DFT results

the abstraction Ta(CH3)3Cl2(g) + NH2(g) → Ta(CH2)(CH3)2Cl2(g) + NH3(g) was studied in PW6B95-D3(BJ)//ωB97X-D3(BJ) (remark: the same calculation in ωB97M-V missed its lab check on activation energies), where its ΔH‡ (298 K, doublet path, vs. separated reactants) equals 16.3 kJ mol⁻¹. Within ωB97M-V//ωB97X-D3(BJ) (ωB97X-V for some structures), ligand exchange between WBr5 and SiH3N(CH3)2 to give W(N(CH3)2)Br4 and SiH3Br in the gas phase (remark: not checked against measurements; strong spin-orbit coupling is left out) is found to have a ΔH‡ (298 K, doublet path, vs. separated reactants) of 1.1 kJ mol⁻¹. Within PBE0-D3(BJ)//ωB97X-D3(BJ), the gas-phase protolysis MoCp2Cl2 + HI → MoCp2ClI + HCl (remark: the same calculation in ωB97M-V missed its lab check on activation energies; spin-contaminated) is found to have a ΔH‡(298 K) relative to separated reactants on the singlet surface of 54.7 kJ mol⁻¹. Within PBE0-D3(BJ)//ωB97X-D3(BJ), the protolysis of CpIn by CH3OH in the gas phase, giving In(CH3O) and cyclopentadiene (remark: the same calculation in ωB97M-V missed its lab check on activation energies; the saddle lies below the separated products) is found to have a ΔH‡(298 K) relative to separated reactants on the singlet surface of 48.7 kJ mol⁻¹.